First-principles data

At the DFT-LDA level, CoNi4Cu3 (space group Cmm2) shows an electronic DOS in a window of about ±0.2 eV centered on the Fermi energy of 1.183 states/eV per atom, a spin polarization near the Fermi level of -65.21 % and a largest atomic spin magnetic moment of 1.493 μB.

According to SevenNet-l3i5 (machine-learned potential), Zr3S5Se (space group P3m1) (remark: doubtful: it includes the strain energy of another functional's geometry) has a ΔHf of -1.33 eV/atom.

At the PET-OMat-S (machine-learned potential) level, Ca5Ga4Pb (space group P4/mmm) (remark: doubtful: it relaxed to a cell whose proportions differ from the given one's by over 8%) shows an elastic stiffness c44 of 33.09 GPa, a Hill-averaged Poisson ratio of 0.269, a polycrystalline longitudinal sound velocity of 3.786 km/s, a vt (polycrystal) of 2.128 km/s and a Debye temperature ΘD from the average sound velocity of 238.2 K.

At the DFT (PBEsol) level, Hf4Ru3Zn (space group P4/mmm) (at 4 GPa) shows a mean atomic volume of 16.4 A^3/atom.

At the PET-OMat-S (machine-learned potential) level, Pb5ZnSe6 (space group C2/m) (remark: without LO-TO splitting) shows an ω_max(Γ) of 151 cm-1.

According to r2SCAN meta-GGA, CaCu2Sn2 (space group C2/m) has a ΔHf of -0.34 eV/atom.

At the DFT (PBEsol) level, ordered Al0.625Ga0.375N (space group C222) (uniaxially strained by +1.5% along [100], zero transverse strain) (remark: doubtful) shows a directionally averaged hole effective mass (harmonic mean) of 0.782 m0.

According to DFT (PBEsol), CeSn (space group Pm-3m) has a computed Eg of 0.00 eV.